DFT results

Within GGA-PBEsol, Sr3SSe2 in Immm is found to have a hole conductivity effective mass (directional harmonic mean) of 0.430 m_e, a Hill shear modulus of 30.84 GPa, an E_Hill of 76.13 GPa, a Poisson's ratio (Voigt–Reuss–Hill average) of 0.234 and a longitudinal sound velocity vl (polycrystalline) of 4.518 km s⁻¹. An isolated sheet of BiSbSeTe2 in Cm (2L) was studied in rVV10, where its hole conductivity effective mass (directional harmonic mean) equals 0.252 m_e. Within HSE, SrMg5Se5S in Cm is found to have a hole conductivity effective mass (directional harmonic mean) of 0.441 m_e and a formation energy referenced to the C2/m phases of SrMg5Se6 and SrMg5S6 of 6.546 meV/atom. Within BEEF-vdW, Cs5CuAs2 in R-3m is found to have a hole conductivity effective mass (directional harmonic mean) of 0.847 m_e. CdBeHg2Te4 in I-42m was studied in r²SCAN, where its hole conductivity effective mass (directional harmonic mean) equals 0.145 m_e, its Hill shear modulus equals 18.26 GPa, its E_Hill equals 48.19 GPa, its elastic modulus C11 equals 61.04 GPa, its elastic modulus C12 equals 37.12 GPa and its elastic modulus C13 equals 36.76 GPa. SnPbTi2O6 in I4mm was studied in r²SCAN, where its hole conductivity effective mass (directional harmonic mean) equals 0.645 m_e, its median ħω of optical transitions equals 6.426 eV and its formation energy referenced to the P4mm phases of PbTiO3 and SnTiO3 equals -2.939 meV/atom. Within vdW-DF2, a sheet of Y2CI2 in R-3m (1 layer) is found to have a hole conductivity effective mass (directional harmonic mean) of 0.351 m_e. Ge4Se5O3 in P1 was studied in vdW-DF-cx (remark: doubtful), where its hole conductivity effective mass (directional harmonic mean) equals 1.751 m_e. CsRbBr2F2 in I4mm was studied in GGA-PBEsol (remark: doubtful), where its hole conductivity effective mass (directional harmonic mean) equals 2.434 m_e. An isolated sheet of Bi2Sb2Te3Se3 was studied in PBEsol+D3, where its hole conductivity effective mass (directional harmonic mean) equals 0.488 m_e. Within r²SCAN, Cs4Na4Tl4Bi3Sb in R3m is found to have a hole conductivity effective mass (directional harmonic mean) of 0.417 m_e and a formation energy referenced to the R3m phases of CsNaTlBi and CsNaTlSb of 0.265 meV/atom. KGeO6I in P312 was studied in LDA (remark: doubtful), where its hole conductivity effective mass (directional harmonic mean) equals 5.093 m_e. Within AM05, Cu3ScIn2O6 in C2/m (remark: doubtful) is found to have a hole conductivity effective mass (directional harmonic mean) of 3.127 m_e. Sr2Te3Se3 in Cm was studied in r²SCAN (remark: doubtful), where its hole conductivity effective mass (directional harmonic mean) equals 0.495 m_e. Al5InGa2P2As6 in Cm was studied in GGA-PBEsol, where its hole conductivity effective mass (directional harmonic mean) equals 0.214 m_e and its formation energy referenced to the P3m1 phases of In3GaPAs3 and Al3GaPAs3 equals 1.597 meV/atom. Within mBEEF, ordered ZrS1.5Se0.5 in Pmn2_1 is found to have a hole conductivity effective mass (directional harmonic mean) of 0.393 m_e. Within GGA-PBEsol, Cs2AgCl7 in I4/mmm (remark: doubtful) is found to have a hole conductivity effective mass (directional harmonic mean) of 0.821 m_e. Within r²SCAN, BaScAuS3 in P21/m (remark: doubtful: the gap is so narrow that the bands may be inverted) is found to have a hole conductivity effective mass (directional harmonic mean) of 0.547 m_e. Within r²SCAN, Ba2Sn3O8 in C2/m is found to have a hole conductivity effective mass (directional harmonic mean) of 2.167 m_e and a median ħω of optical transitions of 9.479 eV. CsBeBr3 in Cmc21 was studied in TM, where its hole conductivity effective mass (directional harmonic mean) equals 1.738 m_e. Within OFR2, InLaSe3 in P21/m is found to have a hole conductivity effective mass (directional harmonic mean) of 0.542 m_e. Mg2Pb2SnS5 in R3m was studied in GGA-PBEsol (remark: doubtful: the gap is so narrow that the bands may be inverted), where its hole conductivity effective mass (directional harmonic mean) equals 0.278 m_e. thallium(I) hexafluoroantimonate in C2/m was studied in HSE12s (remark: doubtful), where its hole conductivity effective mass (directional harmonic mean) equals 2.499 m_e. Lu2Sc2InN5 in C2 was studied in GGA-PBEsol, where its hole conductivity effective mass (directional harmonic mean) equals 0.434 m_e.